Calculated properties

With HSE06, we obtain for oxygen vacancy near the interface of germanium (001) with GeO2 (0.1 Å deep in the a-GeO2 layer measured from interface 2, bonded to 2 Ge) (remark: one site in one model; one charge is only metastable; this method missed its lab check) a thermodynamic charge-state transition energy (0/-2) measured from the valence band top of amorphous GeO2 of 4.44 eV and a (0/-2) charge transition level below the CBM of amorphous GeO2 of 0.74 eV.